Within DD-PBE0 on HSE06 geometries, vanadium substituting for Si in 3C-silicon carbide (3C, Q = -1, S = 1, pseudo-Td symmetry) is found to have a total carbon spin population of 0.03 electrons, a total silicon spin population of 0.14 electrons and a total vanadium spin population of 1.83 electrons.